DFT results

| Compound | Symmetry | Functional | Result |
|---|---|---|---|
| Zr3Mn2Rh | #123 | DFT (r2SCAN) | per-atom electron population of the occupied Zr(4d) states 3.1; Zr 4d-band center vs. E_F (occupied states) -2.16 eV; per-atom electron population of the occupied Mn(3d) states 5.6; Mn 3d-band center vs. E_F (occupied states) -2.62 eV; per-atom electron population of the occupied Rh(4d) states 8.3; Rh 4d-band center vs. E_F (occupied states) -3.15 eV |
| Cu5SnO4(BO3)2 | #14 | r²SCAN+U | per-atom electron population of the occupied Cu(3d) states 9.2; occupied Cu 3d band centre relative to the VBM -3.46 eV; per-atom electron population of the occupied Sn(5s) states 0.6; occupied Sn 5s band centre relative to the VBM -7.08 eV; per-atom electron population of the occupied Sn(5p) states 0.9; occupied Sn 5p band centre relative to the VBM -4.95 eV |